Computed values

Formula; Case; Method; Remark; Result
a-In-Zn-O (cation ratio In:Zn = 2:1); "O atom (bonded to 3 In and 1 Zn; 2.85 Å from the defect) at an O vacancy holding one H (charge +1; as H on metal; the missing O was bonded to 3 In; nearest metals In at 2.0 Å, In at 2.3 Å, In at 3.4 Å, In at 3.6 Å and In at 3.8 Å)"; LAK on r²SCAN geometries; "such values missed their lab check; a learned potential made the glass"; quadrupole coupling C_Q of ¹⁷O 3.21 MHz
β-ZrF4(100); reaction Zr* + 4 F* + 3 CH3COOH(g) → Zr vacancy + ZrF(CH3COO)3(g) + 3 HF(g) at a top Zr atom (originally bonded to 6 F), 1.54 nm² cell; ωB97M-V//r²SCAN+rVV10; r2SCAN+rVV10 missed its lab check on which materials etch; overall reaction energy per atom removed 3.66 eV
a-In-Ga-O (cation ratio In:Ga = 1:2); "O atom (of a hydroxyl; neighbours Ga at 1.85 Å (which has 4 O), In at 2.20 Å (6 O); H at 1.003 Å; 1.0 Å from the defect) at interstitial H (charge +1; as a hydroxyl; nearest metals Ga at 2.4 Å, Ga at 2.5 Å, In at 2.6 Å, Ga at 2.9 Å and In at 3.3 Å)"; LAK ΔSCF on r²SCAN geometries; "a learned potential made the glass; includes a lasting rearrangement of the glass; without the cell's charged background, about 0.2 eV higher per unit of positive charge"; core-level O 1s binding-energy shift (relative to its element's mean in the defect-free film) 0.76 eV
alpha-Al2O3; C-Zn pair (C_Al–Zn_Al), charge +3, spin 3/2, about C3 symmetry, nucleus: O with 4 Al at 1.83 to 2.04 Å, 2.72 Å from the atom with the most spin, mean of 3 alike; r²SCAN on HSE06 geometries; "a state with opposed spins is lower; the ground state is unsure; in a test radical the isotropic part was over 25% off the all-electron value"; "isotropic ¹⁷O hyperfine coupling a -1.71 MHz; axial ¹⁷O hyperfine coupling b (A∥ = a + 2b) -2.04 MHz"
bare Ti(0001); ordered monolayer of the phosphonic acid C8H19O3P (R-PO(OH)2 → RPO3H* + ½ H2, R = octyl), 3.85 molecules per nm², 2 per cell; rev-vdW-DF2; "r2SCAN+rVV10's magnetism here may be an artefact; a packing with broken molecules is lower, so the layer may not last; without spin, though the layer may be magnetic"; "number of gauche bonds in the tails 0 per cell; mean number of bonds to the surface 4 per molecule; mean bond length from the molecule's O to the surface's Ti 2.19 Å"
amorphous InGaZnO_x (In/Ga/Zn molar ratio 1/3/2); O atom (neighbours Ga at 1.85 Å (which has 4 O), Zn at 1.88 Å (4 O), Ga at 1.92 Å (4 O)), sample 8, generated by quenching, no defect introduced, smeared by 1 eV, energy axis anchored to the peak position measured for ZnO; r²SCAN with half a core hole; "such values missed their lab check; a learned potential made the glass"; "onset of the O K-edge absorption (where the cross-section reaches 0.25 Mb) 533.22 eV; centroid of the O K-edge absorption (over 528 to 548 eV) 539.15 eV; peak energy of the O K-edge absorption (1st of 3 peaks) 535.8 eV; peak energy of the O K-edge absorption (2nd of 3 peaks) 538.8 eV; peak energy of the O K-edge absorption (3rd of 3 peaks) 544.6 eV"
a-In-Ga-O (cation ratio In:Ga = 1:5); "O atom (bonded to 3 Ga; 3.85 Å from the defect) at an O vacancy (charge 0; the missing O was bonded to 3 Ga; nearest metals Ga at 1.5 Å, Ga at 2.0 Å, Ga at 2.1 Å, In at 3.5 Å and Ga at 3.7 Å)"; r2SCAN; "such values missed their lab check; a learned potential made the glass"; "quadrupole coupling C_Q of ¹⁷O 5.87 MHz; field-gradient asymmetry η 0.20"
amorphous-phase Ga2O3; "Ga atom (bonded to 4 O; 3.41 Å from the defect) at an O vacancy holding two H (charge 0; as two H on metals; the missing O was bonded to 3 Ga; nearest metals Ga at 1.9 Å, Ga at 2.2 Å, Ga at 2.6 Å, Ga at 2.7 Å and Ga at 2.9 Å)"; r2SCAN; "such values missed their lab check; a learned potential made the glass"; "quadrupole coupling C_Q of ⁷¹Ga 20.9 MHz; field-gradient asymmetry η 0.21"
a-Ga-Zn-O (cation ratio Ga:Zn = 1:2); O atom (bonded to 2 Ga and 2 Zn at 1.90 to 2.09 Å), quenched structure 4, no defects; LAK on r²SCAN geometries; "such values missed their lab check; a learned potential made the glass"; quadrupole coupling C_Q of ¹⁷O 2.32 MHz
amorphous In-Ga oxide (In:Ga = 3:1); O atom (of those within 4 Å) whose 1s level changes most at an O vacancy holding one H (charge +1); r²SCAN ΔSCF; "not checked against measurements; a learned potential made the glass; without the cell's charged background, about 0.2 eV higher per unit of positive charge; some sites aren't minima in HSE06; some sites include a lasting rearrangement of the glass"; "core-level O 1s binding-energy shift (relative to its element's mean in the defect-free film, mean over 24 sites) 0.20 eV; core-level O 1s binding-energy shift (relative to its element's mean in the defect-free film, lowest of 24 sites) -0.53 eV; core-level O 1s binding-energy shift (relative to its element's mean in the defect-free film, highest of 24 sites) 0.82 eV; core-level O 1s binding-energy shift (relative to its element's mean in the defect-free film, mean over the 4 sites where it's bonded to 2 In and 1 Ga) 0.10 eV; core-level O 1s binding-energy shift (relative to its element's mean in the defect-free film, mean over the 4 sites where it's bonded to 3 In) -0.03 eV; core-level O 1s binding-energy shift (relative to its element's mean in the defect-free film, mean over the 5 sites where it's bonded to 3 In and 1 Ga) 0.33 eV"
an α-In2Se3-type monolayer of In2S2Se (S-In-S-In-Se from the bottom); the polar form is the one with its fourfold metal below, in a form with sixfold metals and the middle anion off-centre, on the polar form's lattice; r2SCAN; not checked against measurements; energy relative to the polar form 53.79 meV per 5-atom cell
SiO2(101) surface (α-cristobalite) bearing 4.9 OH/nm² as single silanols; "reaction O-Ni(C5H5)* + NH3 → O-Ni(NH2)* + CpH (co-reactant's ligand exchange; following O-H* + NiCp2 → O-Ni(C5H5)* + CpH; the grafted Ni is bonded to one O of the surface), lateral cell area of 1.63 nm²"; RPBE//r²SCAN+rVV10; not checked against measurements; "adsorption energy before reaction (negative if bound) -0.43 eV; reaction energy (from the separated reactants to the separated products) 1.18 eV; reaction energy (from the separated reactants to the separated products, at the best site found) 1.03 eV; reaction energy (from the separated reactants to the adsorbed products, before desorption) 1.14 eV; desorption energy of the gaseous product 0.04 eV"